r2SCAN+rVV10 predicts that Ge1 Sb2 Se5 (P2_1/m) has a ΔHf of -0.3 eV per atom.